First-principles data

| Crystal | Case | Theory | Remark | O K-edge XANES onset shift (same atom, with defect minus without) [eV] | O K-edge NEXAFS centroid shift referenced to the same atom without the defect [eV] |
|---|---|---|---|---|---|
| InGaZnO4 with an amorphous structure | O atom (neighbours Ga at 1.85 Å (which has 5 O), In at 2.08 Å (4 O), In at 2.10 Å (6 O); 3.79 Å from the defect) at an O vacancy (charge 0; the missing O was bonded to 3 In and 1 Ga; nearest metals In at 1.9 Å, In at 2.0 Å, In at 2.5 Å, Ga at 2.5 Å and Ga at 2.9 Å) | r2SCAN with half a core hole | such values missed their lab check; a learned potential made the glass | 0.23 | 0.06 |